DFT results

With r2SCAN, we obtain for an O atom (bonded to 1 In, 1 Ga and 1 Zn; 2.78 Å from the defect) at an O vacancy holding one H (charge -1; as H on metal; the missing O was bonded to 3 In and 1 Ga; nearest metals Ga at 1.5 Å, Zn at 1.9 Å, Ga at 2.2 Å, Zn at 3.2 Å and Ga at 3.3 Å) in amorphous-phase InGaZnO₄ (remark: such values missed their lab check; a learned potential made the glass; metals trap two of the electrons, and in HSE06 such forms are almost never as stable as charge +1) a ¹⁷O C_Q of 5.24 MHz and an asymmetry η_Q of the quadrupole coupling tensor of 0.28.